DFT results

Sc$_3$ZnC [Pm-3m, no. 221] by DFT-PBEsol -> lowest zone-center optical phonon frequency (negative if imaginary) 111.6 1/cm
NaI [Fm-3m, no. 225], at 0.5 GPa by PET-OMAD-S (machine-learned potential) -> bulk modulus K 19 GPa [experiment: NaI (rocksalt, Fm-3m) at ambient pressure: bulk modulus = 15.1 GPa (293 K)]